DFT results

Calculations on AlTcHo (space group Imma) with DFT-PBEsol yield a bulk modulus of 131 GPa.
Calculations on VNb₃Ta₄ (space group P4/mmm) with DFT-r2SCAN yield a bulk modulus of 181 GPa.
With DFT-r2SCAN, we obtain for the (001) surface of Ba4Pd (space group P2/m) a surface energy of 0.3 J/m².
Calculations on La₃PbI₃ (space group I4₁32) with r²SCAN+rVV10 yield a formation energy of -1.4 eV per atom.
With r²SCAN+rVV10, we obtain for CdBiS₂Cl (space group Pnma) a formation energy of -0.8 eV per atom.
With DFT-r2SCAN, we obtain for Fe8Al3 (space group R-3m) a volume that the moments add of 11.81 % and a magnetic deformation of 2.30 %.
Calculations on Nb₃Ge₂ (space group P4/mbm) with DFT-r2SCAN yield a shear modulus of 96 GPa and a Young's modulus of 245 GPa.
With r²SCAN+rVV10, we obtain for BeGeP₂ (space group I4̄2d) a formation energy of -0.3 eV per atom.